Computed values

transition-state theory on optB88-vdW//r²SCAN+rVV10 gives Mo(CO)6 adsorbed on a full inhibitor layer of (dimethylamino)trimethylsilane (bound by SiMe3(NMe2) + H* → SiC3H9* + C2H7N; 2.8 per nm²) on amorphous SiO₂ with 4.1×10¹⁴ OH/cm² (1.45 nm² supercell) (remark: not checked against measurements; one patch of a glass that a learned potential made; the slab has a lower form; with estimated vibrations) an activation energy of non-dissociative desorption at 250 °C (Arrhenius) of 0.62 eV, a log10 of the rate constant for non-dissociative desorption in s⁻¹ at 150 °C of 9.0, a log10 of the rate constant for non-dissociative desorption in s⁻¹ at 250 °C of 10.5 and a log10 of the rate constant for non-dissociative desorption in s⁻¹ at 350 °C of 11.4. transition-state theory on r²SCAN+rVV10 gives MoCl5 adsorbed on a full inhibitor layer of aniline (bound by aniline + OH* → C6H6N* + H2O; 3.6 per nm²) on wurtzite-type CoO(0001) surface with a bridging OH coverage of 5.7 nm⁻² (model of the native oxide of Co) (1.40 nm² supercell) (remark: not checked against measurements; it binds more strongly between the inhibitors; the adsorbed precursor is ionized, so this holds only at about one per cell; with estimated vibrations) an activation energy of non-dissociative desorption at 400 °C (Arrhenius) of 1.73 eV, a log10(A_des / s⁻¹) for molecular desorption at 400 °C of 16.2, a log10 of the rate constant for non-dissociative desorption in s⁻¹ at 250 °C of -0.4, a log10 of the rate constant for non-dissociative desorption in s⁻¹ at 400 °C of 3.3 and a log10 of the rate constant for non-dissociative desorption in s⁻¹ at 550 °C of 5.7. transition-state theory on rev-vdW-DF2//r²SCAN+rVV10 gives HfCl4 adsorbed on a full inhibitor layer of pyridine (bound by pyridine → pyridine*; 2.5 per nm²), less one molecule per cell, on clean (0001) facet of Ru (1.57 nm² supercell) (remark: not checked against measurements; with estimated vibrations) an activation energy of non-dissociative desorption at 250 °C (Arrhenius) of 2.61 eV, a log10 of the rate constant for non-dissociative desorption in s⁻¹ at 150 °C of -13.5, a log10 of the rate constant for non-dissociative desorption in s⁻¹ at 250 °C of -7.5 and a log10 of the rate constant for non-dissociative desorption in s⁻¹ at 350 °C of -3.5. transition-state theory on rev-vdW-DF2//r²SCAN+rVV10 gives tetrakis(dimethylamido)hafnium adsorbed on a full inhibitor layer of benzenethiol (bound by PhSH → C6H5* + S* + ½ H2; 2.0 per nm²) on clean (110) facet of W (1.48 nm² supercell) (remark: not checked against measurements; with estimated vibrations) an activation energy of non-dissociative desorption at 250 °C (Arrhenius) of 0.75 eV, a log10 of the rate constant for non-dissociative desorption in s⁻¹ at 150 °C of 10.2, a log10 of the rate constant for non-dissociative desorption in s⁻¹ at 250 °C of 11.9 and a log10 of the rate constant for non-dissociative desorption in s⁻¹ at 350 °C of 13.1. transition-state theory on rev-vdW-DF2//r²SCAN+rVV10 gives dicarbonyl(cyclopentadienyl)(ethyl)ruthenium adsorbed on a full inhibitor layer of acetic acid (bound by AcOH + NH2* → C2H3O2* + NH3; 4.3 per nm²), less one molecule per cell, on amorphous Si3N4 with 4.3 NH2 and 4.3 NH per nm² (1.16 nm² cell) (remark: not checked against measurements; one patch of a glass that a learned potential made; the slab has a lower form; with estimated vibrations) an activation energy of non-dissociative desorption at 250 °C (Arrhenius) of 0.61 eV, a log10 of the rate constant for non-dissociative desorption in s⁻¹ at 150 °C of 10.7, a log10 of the rate constant for non-dissociative desorption in s⁻¹ at 250 °C of 12.1 and a log10 of the rate constant for non-dissociative desorption in s⁻¹ at 350 °C of 13.0. transition-state theory on optB88-vdW//r²SCAN+rVV10 predicts that Hf(NO3)4 adsorbed on bare TiN(100) (1.16 nm² cell) (remark: not checked against measurements; a lower, reacted state exists; the adsorbed molecule has a nearly broken bond) has an activation energy of non-dissociative desorption at 250 °C (Arrhenius) of 5.13 eV, a log10 of the rate constant for non-dissociative desorption in s⁻¹ at 150 °C of -39.8, a log10 of the rate constant for non-dissociative desorption in s⁻¹ at 250 °C of -28.0, a log10 of the rate constant for non-dissociative desorption in s⁻¹ at 350 °C of -20.1 and a log10 of the rate constant for non-dissociative desorption in s⁻¹ at 450 °C of -14.5. transition-state theory on rev-vdW-DF2//r²SCAN+rVV10 predicts that tetrakis(ethylmethylamido)hafnium adsorbed on a full inhibitor layer of bis(dimethylamino)dimethylsilane (bound by SiMe2(NMe2)2 + H* → SiC4H12N* + C2H7N; 1.7 per nm²), less one molecule per cell, on amorphous HfO2 with 6.7 OH per nm² (1.19 nm² cell) (remark: not checked against measurements; crowded by its periodic images; one patch of a glass that a learned potential made; with estimated vibrations) has an activation energy of non-dissociative desorption at 250 °C (Arrhenius) of 1.15 eV, a log10 of the rate constant for non-dissociative desorption in s⁻¹ at 150 °C of 6.7, a log10 of the rate constant for non-dissociative desorption in s⁻¹ at 250 °C of 9.4 and a log10 of the rate constant for non-dissociative desorption in s⁻¹ at 350 °C of 11.1. transition-state theory on optB88-vdW//r²SCAN+rVV10 gives (cyclopentadienyl)tris(dimethylamido)hafnium adsorbed on hydroxylated monoclinic ZrO₂(1̄11) facet bearing 4.5 bridging OH groups per square nanometer (1.33 nm² supercell) (remark: not checked against measurements; a lower, reacted state exists; includes a rearrangement of the surface) an activation energy of non-dissociative desorption at 250 °C (Arrhenius) of 1.12 eV, a log10 of the rate constant for non-dissociative desorption in s⁻¹ at 150 °C of 9.5 and a log10 of the rate constant for non-dissociative desorption in s⁻¹ at 250 °C of 12.1.